Computed values

- AgCuGa2O4 (P-6m2), -3.6% biaxial strain in the (0001) plane, other dimensions held: PET-OMat-S (machine-learned potential) elastic strain energy 31.20 meV/atom, mean biaxial stress (tension positive) -12.68 GPa
- SnSb2S2Te2 (R3m), +1.6% uniaxial strain along [1-100]: rVV10 elastic strain energy 1.099 meV/atom, uniaxial stress σ (positive in tension) 0.659 GPa
- Ge1 Mo1 O2 (R-3m), -3% [11-20] uniaxial strain: SevenNet-0 (machine-learned potential) elastic strain energy 1.953 meV/atom, uniaxial stress σ (positive in tension) -1.690 GPa
- Ca3 S2 Sr1 Te2 (Cmmm), (001) plane strained biaxially by +1.5%, remaining dimensions unchanged: PET-MAD-S 1.6 (machine-learned potential) elastic strain energy 4.402 meV/atom, mean biaxial stress (tension positive) 1.551 GPa
- Nb1 Ni3 (Pmmn), +2% [010] uniaxial strain: PET-OMAD-S (machine-learned potential) elastic strain energy 3.739 meV/atom, uniaxial stress σ (positive in tension) 4.959 GPa
- beta-Cu2HgI4 (I-42m), uniaxially strained by +3% along [001], zero transverse strain: GFN1-xTB (tight binding) elastic strain energy 2.758 meV/atom, uniaxial stress σ (positive in tension) 0.856 GPa
- 4H-ZnS, uniaxially strained by +2% along [11-20], zero transverse strain: PET-MAD-S 1.6 (machine-learned potential) elastic strain energy 2.792 meV/atom, uniaxial stress σ (positive in tension) 2.312 GPa
- O3 Sn1 Sr1 (Cmcm), +0.8% [100] uniaxial strain: PBEsol+D3 elastic strain energy 0.748 meV/atom, uniaxial stress σ (positive in tension) 2.260 GPa
- Al4 In1 P4 Sb1 (R3m), -3% [11-20] uniaxial strain: PET-OMat-S (machine-learned potential) elastic strain energy 6.332 meV/atom, uniaxial stress σ (positive in tension) -2.863 GPa
- TaTe4 (P4/mcc), +1.12% shear strain between [110] and [001]: HSE06 elastic strain energy 0.177 meV/atom, shear stress σs 0.171 GPa
- Ca1 Mg5 P4 (P-3m1), (0001) in-plane biaxial strain of +1.6%: r2SCAN elastic strain energy 4.945 meV/atom, mean biaxial stress (tension positive) 2.352 GPa
- zinc-blende CdTe (F-43m), +2% biaxial strain in the (111) plane: PBEsol elastic strain energy 5.730 meV/atom, mean biaxial stress (tension positive) 1.386 GPa